DFT results

ωB97X-D3(BJ) gives gaseous TiCpF (name: (cyclopentadienyl)fluorotitanium) a net Hirshfeld charge on the Ti atom of 0.44 e, a total Hirshfeld charge of the cyclopentadienyl group of -0.11 e, a net Hirshfeld charge on the F atom of -0.33 e, a Hirshfeld ρs(Ti) of 1.80, a Hirshfeld ρ_spin(Cp) of 0.18 and a Hirshfeld ρs(F) of 0.02.
ωB97X-D3(BJ) gives gaseous TiCl3(NMe2)⁻ (doublet, anion of: trichloro(dimethylamido)titanium) a net Hirshfeld charge on the Ti atom of 0.30 e, a Hirshfeld net atomic charge on each chlorine of -0.35 e, a net Hirshfeld charge on the dimethylamide ligand of -0.25 e, a Hirshfeld ρs(Ti) of 0.91, a spin population (Hirshfeld) of each chlorine atom of 0.03 and a spin population (Hirshfeld) on N(CH3)2 of 0.02.
ωB97X-D3(BJ) predicts that gaseous Ti(CF3)Cl3 (name: trichloro(trifluoromethyl)titanium) has a net Hirshfeld charge on the Ti atom of 0.43 e, a trifluoromethyl group charge (Hirshfeld) of -0.14 e and a Hirshfeld net atomic charge on each chlorine of -0.10 e.
ωB97X-D3(BJ) gives gaseous TiCl3(NH3)⁻ (triplet, anion of: amminetrichlorotitanium) a net Hirshfeld charge on the Ti atom of 0.12 e, a Hirshfeld net atomic charge on each chlorine of -0.44 e, a Hirshfeld fragment charge of the coordinated ammonia molecule of 0.20 e, a Hirshfeld ρs(Ti) of 1.80, a spin population (Hirshfeld) of each chlorine atom of 0.05 and a Hirshfeld spin on the ammonia ligand of 0.05.
ωB97X-D3(BJ) gives gaseous Ti(NMe2)3⁺ (singlet, cation of: tris(dimethylamido)titanium) a net Hirshfeld charge on the Ti atom of 0.71 e and a net charge on each dimethylamido ligand from Hirshfeld population analysis of 0.10 e.
ωB97X-D3(BJ) predicts that gaseous TiCl(OH)2⁻ (triplet, anion of: chlorodihydroxotitanium) (remark: a ground state's spin is unsure) has a net Hirshfeld charge on the Ti atom of 0.14 e, a net Hirshfeld charge on the Cl atom of -0.46 e, a min. Hirshfeld charge, single OH ligand of -0.35 e, a maximum Hirshfeld group charge q(OH) of an individual hydroxo ligand of -0.33 e, a Hirshfeld ρs(Ti) of 1.88 and a Hirshfeld ρs(Cl) of 0.06.
ωB97X-D3(BJ) predicts that gaseous TiF4(SMe2)⁻ (doublet, anion of: (dimethyl sulfide)tetrafluorotitanium) has a net Hirshfeld charge on the Ti atom of 0.37 e, a Hirshfeld q_min(F) of -0.38 e, a maximum Hirshfeld atomic charge q_max(F) of -0.35 e, a Hirshfeld charge on the dimethyl sulfide ligand of 0.06 e, a Hirshfeld ρs(Ti) of 0.90 and a minimum F atomic spin population (Hirshfeld) of 0.01.
ωB97X-D3(BJ) gives gaseous TiCl3(OAc)⁺ (doublet, cation of: (acetato)trichlorotitanium) a net Hirshfeld charge on the Ti atom of 0.59 e, a Hirshfeld q_min(Cl) of 0.03 e, a maximum Hirshfeld atomic charge q_max(Cl) of 0.12 e, a Hirshfeld charge on the acetato ligand of 0.14 e, a Hirshfeld ρs(Ti) of -0.01 and a minimum Cl atomic spin population (Hirshfeld) of 0.00.
ωB97X-D3(BJ) predicts that gaseous TiCl(OMe)3⁻ (doublet, anion of: chlorotrimethoxotitanium) has a net Hirshfeld charge on the Ti atom of 0.45 e, a net Hirshfeld charge on the Cl atom of -0.39 e, a lowest charge on any coordinated methoxy group from Hirshfeld population analysis of -0.38 e, a highest Hirshfeld charge on a methoxy ligand of -0.33 e, a Hirshfeld ρs(Ti) of 0.90 and a Hirshfeld ρs(Cl) of 0.04.
ωB97X-D3(BJ) predicts that gaseous TiH2F (name: fluorodihydridotitanium) has a net Hirshfeld charge on the Ti atom of 0.64 e, a Hirshfeld net atomic charge on each hydrogen of -0.19 e, a net Hirshfeld charge on the F atom of -0.26 e, a Hirshfeld ρs(Ti) of 1.00, a spin population (Hirshfeld) of each hydrogen atom of 0.00 and a Hirshfeld ρs(F) of -0.01.
ωB97X-D3(BJ) gives gaseous Ti(OMe)4 (name: tetramethoxotitanium) a net Hirshfeld charge on the Ti atom of 0.67 e and a Hirshfeld charge summed over the atoms of a single methoxo ligand of -0.17 e.
ωB97X-D3(BJ) gives gaseous TiCpBr2 (name: dibromo(cyclopentadienyl)titanium) a net Hirshfeld charge on the Ti atom of 0.32 e, a total Hirshfeld charge of the cyclopentadienyl group of 0.10 e, a Hirshfeld net atomic charge on each bromine of -0.20 e, a Hirshfeld ρs(Ti) of 0.95, a Hirshfeld ρ_spin(Cp) of 0.05 and a spin population (Hirshfeld) of each bromine atom of 0.00.
ωB97X-D3(BJ) gives gaseous TiF3(NH2)⁺ (doublet, cation of: amidotrifluorotitanium) a net Hirshfeld charge on the Ti atom of 0.97 e, a Hirshfeld net atomic charge on each fluorine of -0.14 e, a net Hirshfeld charge on the amido (NH2) group of 0.45 e, a Hirshfeld ρs(Ti) of 0.03, a spin population (Hirshfeld) of each fluorine atom of 0.00 and a Hirshfeld spin population of the amido group of 0.95.
ωB97X-D3(BJ) predicts that gaseous TiH2F2 (name: difluorodihydridotitanium) has a net Hirshfeld charge on the Ti atom of 0.67 e, a Hirshfeld net atomic charge on each hydrogen of -0.12 e and a Hirshfeld net atomic charge on each fluorine of -0.22 e.
ωB97X-D3(BJ) gives gaseous TiH2Cl2⁻ (doublet, anion of: dichlorodihydridotitanium) a net Hirshfeld charge on the Ti atom of 0.14 e, a Hirshfeld net atomic charge on each hydrogen of -0.23 e, a Hirshfeld net atomic charge on each chlorine of -0.34 e, a Hirshfeld ρs(Ti) of 0.96, a spin population (Hirshfeld) of each hydrogen atom of 0.01 and a spin population (Hirshfeld) of each chlorine atom of 0.01.